First-principles data

* ε-FeO(OH) in Pmn21: r²SCAN+U density 4.44 g/cm³, energy above competing phases 9 meV/atom; vs expt.: FeO(OH) (phase not stated): density 4.37 g/cm³
* hexagonal Ni2ZrAl in P63/mmc: r2SCAN density 6.76 g/cm³, energy above competing phases -18 meV/atom, cohesive energy 5.29 eV/atom, states at Fermi level 0.72 per eV per atom
* tetragonal Zr3O4Te2 in P4/nmm: r²SCAN+rVV10 density 6.49 g/cm³, energy above competing phases 31 meV/atom, cohesive energy 6.67 eV/atom
* CaYB8 in Cmmm: r2SCAN density 3.49 g/cm³, cohesive energy 6.14 eV/atom, states at Fermi level 0.13 per eV per atom
* monoclinic BaThAt6 in P21: r2SCAN density 6.52 g/cm³, energy above competing phases -1 meV/atom
* monoclinic Mg2TiNb8O16 in P2: r²SCANh density 5.99 g/cm³
* hexagonal Gd2CoAl3 in P63/mmc: r2SCAN density 6.56 g/cm³, energy above competing phases 38 meV/atom, cohesive energy 4.38 eV/atom, states at Fermi level 0.40 per eV per atom
* tetragonal FeClF in P42/mmc: r²SCAN+U density 3.58 g/cm³
* orthorhombic NiAlCrO4 in Imma: r²SCAN+U density 4.92 g/cm³, energy above competing phases 4 meV/atom
* tetragonal BaPdS6 in P42/m: r²SCAN+rVV10 density 3.62 g/cm³, energy above competing phases 51 meV/atom, cohesive energy 3.88 eV/atom
* Ba3CuTaN4 in P4/nmm: r2SCAN density 6.70 g/cm³, energy above competing phases 184 meV/atom, cohesive energy 4.98 eV/atom, states at Fermi level 0.31 per eV per atom
* monoclinic CsAuS3 in C2/m: r²SCAN+rVV10 density 4.72 g/cm³, energy above competing phases 39 meV/atom, cohesive energy 3.30 eV/atom
* cubic Tl2MnF6 in F-43m: PBE+U density 5.86 g/cm³
* tetragonal BaRhSi in P4/nmm: optB86b-vdW density 5.49 g/cm³, states at Fermi level 0.82 per eV per atom
* trigonal NbSi2CN3 in P3m1: r²SCAN+rVV10 density 4.45 g/cm³, cohesive energy 6.25 eV/atom, states at Fermi level 0.079 per eV per atom
* monoclinic NaNiO2 in P21/c: r²SCAN+U density 4.80 g/cm³, energy above competing phases 8 meV/atom; vs expt.: NaNiO2 (monoclinic low-temperature form, C2/m): density 4.72 g/cm³
* monoclinic Na2Bi2Al3F17 in C2/m: r²SCAN+rVV10 density 4.90 g/cm³, energy above competing phases 52 meV/atom, cohesive energy 4.72 eV/atom
* trigonal Cs2CoVCl6 in P-3m1: r2SCAN density 3.60 g/cm³, energy above competing phases -27 meV/atom, cohesive energy 3.69 eV/atom
* rhombohedral LiIrF6 in R-3: r2SCAN density 5.29 g/cm³, energy above competing phases -29 meV/atom, cohesive energy 3.84 eV/atom
* cubic KAg4VO4 in F-43m: r²SCAN+rVV10 density 5.90 g/cm³, energy above competing phases 132 meV/atom, cohesive energy 4.20 eV/atom
* LiFe(AsO4)(OH) in P-1: r²SCAN+U density 3.87 g/cm³, energy above competing phases -18 meV/atom
* Ba3NiTa2O9 in P-3m1: PBE density 7.81 g/cm³, energy above competing phases 0 meV/atom, cohesive energy 6.37 eV/atom; vs expt.: density 8.017 g/cm³ (1:2 ordered hexagonal perovskite, theoretical density from lattice parameters)
* RbKO2 in Imm2: r2SCAN density 3.15 g/cm³, energy above competing phases 10 meV/atom, cohesive energy 2.96 eV/atom
* orthorhombic BaMn2Bi2 in Pnma: r²SCAN+rVV10 density 7.30 g/cm³, energy above competing phases 50 meV/atom, cohesive energy 3.34 eV/atom
* spinel CdFe2O4 in Fd-3m: r²SCAN+U density 5.75 g/cm³, energy above competing phases 15 meV/atom; vs expt.: density 5.76 g/cm³ (spinel, X-ray density)
* rhombohedral Ba2PtI2 in R-3m: r²SCAN+rVV10 density 5.72 g/cm³, energy above competing phases 179 meV/atom, cohesive energy 4.12 eV/atom
* orthorhombic Hf2TiB4 in Immm: r2SCAN density 9.62 g/cm³, cohesive energy 6.91 eV/atom, states at Fermi level 0.362 per eV per atom
* orthorhombic K2MnO3 in Cmcm: r²SCAN+U density 3.00 g/cm³, energy above competing phases 81 meV/atom; vs expt.: K2MnO3 (phase not stated): density 3.071 g/cm³ (298 K)
* orthorhombic CrCoB8 in P21212: r2SCAN density 4.48 g/cm³, energy above competing phases 64 meV/atom, cohesive energy 5.90 eV/atom, states at Fermi level 0.20 per eV per atom
* monoclinic ordered NbBr2.5Cl1.5 in Cc, no spin: r²SCAN+D4 density 4.18 g/cm³
* triclinic C5H2N3Cl in P1: r²SCAN+D4 density 1.63 g/cm³, energy above competing phases 367 meV/atom
* tetragonal BaCu2CdF8 in I422: r2SCAN density 5.19 g/cm³, energy above competing phases 30 meV/atom, cohesive energy 4.07 eV/atom